First-principles data

Q: What does r²SCAN give for Li/P co-substituted wurtzite GaN with cation-site fractions of 8.33% Li and 8.33% P (stress-free, one Ga₄₀Li₄P₄N₄₈ SQS, most favourable unconstrained ferroelectric reversal path identified in a cell of 48 f.u.) (remark: not checked against measurements)?
A: The switching barrier is 73.2 meV per formula unit.

Q: What does PBEsol on HSE06 geometries give for the Be_{C}–O_{C} complex in C in Fd-3m, #227 (charge +1, spin 1/2, about Cs symmetry, nucleus: C with 3 C at 1.50 to 1.53 Å and 1 Be at 1.63 Å, 2.71 Å from the atom with the most spin, mean of 2 alike)?
A: The isotropic ¹³C hyperfine coupling a is 10.2 MHz, the axial ¹³C hyperfine coupling b (A∥ = a + 2b) is 7.23 MHz and the net spin on the atom (in its Voronoi cell) is 0.056 electrons.

Task: estimate the r²SCAN result for antipolar orthorhombic (Pbca) Hf0.5Zr0.5O2 with Sn on 6.25% of the cation sites (clamped to the polar phase's (111) plane at -2% biaxial strain, in its own lowest orientation, one quasi-random Hf15Zr15Sn2O64 cell) (remark: not checked against measurements).
Answer: shortest edge of the pseudocubic cell 4.993 Å, middle edge of the pseudocubic cell 5.046 Å and longest edge of the pseudocubic cell 5.215 Å

Task: estimate the r²SCAN result for an In atom (bonded to 5 O; 3.46 Å from the defect) at interstitial H (charge -1; as H on metal; nearest metals Zn at 1.6 Å, In at 2.0 Å, Zn at 2.4 Å, Zn at 2.6 Å and Zn at 3.2 Å) in amorphous In-Ga-Zn oxide (In:Ga:Zn = 5:1:6) (remark: not checked against measurements; a learned potential made the glass; usually not the lowest form at this charge; includes a lasting rearrangement of the glass; without the cell's charged background, about 0.2 eV higher per unit of positive charge; with the core hole its sign may differ).
Answer: initial-state In 1s binding-energy shift (relative to its element's mean in the defect-free film) 0.51 eV and initial-state In 1s binding-energy shift (relative to the same atom without the defect) 0.08 eV